First-principles data

r2SCAN run on GaAs (F-43m, no. 216), substitutional C on the As site at the As core of the undissociated 60° dislocation, Burgers vector 1/2⟨110⟩, line along ⟨110⟩, glide plane (111), core structure: glide set, with a 5/7 ring and a single period, one defect per 16.0 Å of line finished: d_NN(C) at the dislocation core, q = -1 = 1.98 Å, q_Löwdin(C) at the dislocation core, defect charge q = -1 = -0.78 e, separation between the most favourable binding site and the centre of the dislocation core in charge state -1 = 3.8 Å, percentage excess in Voronoi volume, in the pristine core, at its preferred site in charge state -1 = -7.4 %
r2SCAN run on Si (Fd-3m, no. 227), perfect 60° dislocation with an interstitial C at its core,, Burgers vector 1/2⟨110⟩, line along ⟨110⟩, glide plane (111), core structure: glide set, with a 5/7 ring and its core atoms paired along the line, one defect per 15.4 Å of line finished: nearest-neighbor distance of C in bulk, q = 0 = 1.73 Å, Lowdin charge of C, bulk defect in charge state 0 = -1.02 e, relaxation volume Ω_rel in the bulk for charge state 0 = 7.9 Å³